First-principles data

orthorhombic MgCd3Te4 (Amm2), Bi-on-Cd substitution (site 1 of 2), 8.33% Bi by r²SCAN+D4 → total magnetic moment per cell 1 μ_B, maximum site-projected spin moment 0.360 μ_B
cubic Ba4Fe3PbO12 (Im-3m), Ca-on-Ba substitution, 1 in 8 by DFT-HSE06 → total magnetic moment per cell 24 μ_B, maximum site-projected spin moment 3.655 μ_B